First-principles data

CO2 on the fluorinated (111) surface of bixbyite In2O3 carrying 3.4 bridging F atoms per nm², coverage 0.56 per nm², intact by r²SCAN+rVV10 (remark: a bond of the surface opens) -> shortest bond from adsorbate O to surface In 2.17 angstrom, shortest bond from adsorbate C to surface O 1.38 angstrom, largest change in C–O bond distance upon adsorption 0.097 angstrom